DFT (r2SCAN) gives In3Ga4P3As4 [R3m] (remark: doubtful: the gap is so narrow that the bands may be inverted) a directionally averaged hole effective mass (harmonic mean) of 0.140 m_e. r2SCAN+D3(BJ) gives Y2H2BrI3 [P-6m2] (ordering with P3m1 symmetry, 15% of pairs unlike) a directionally averaged hole effective mass (harmonic mean) of 1.762 m_e and an energy measured from that of the P3m1 ordering with an unlike-pair fraction of 20% of 0.643 meV/atom. GLLB-SC gives BeZnSiGeAs4 [P1] a directionally averaged hole effective mass (harmonic mean) of 0.199 m_e. HISS predicts that α-oxygen (O) (pressurized to 3 GPa) (remark: doubtful) has a directionally averaged hole effective mass (harmonic mean) of 3.402 m_e. DFT-PBEsol predicts that CsPbInBr5Cl [P1] (pressurized to 1.5 GPa) has a directionally averaged hole effective mass (harmonic mean) of 1.406 m_e. EV93 gives BaSr2Mg3O6 [C2] (sheared by +1.5% between the [100] and [010] axes) a directionally averaged hole effective mass (harmonic mean) of 3.015 m_e. SCAN predicts that cubic perovskite CsPbCl3 has a directionally averaged hole effective mass (harmonic mean) of 0.201 m_e. DFT (r2SCAN) gives Li2TlGaSe4 [Aem2] a directionally averaged hole effective mass (harmonic mean) of 0.771 m_e.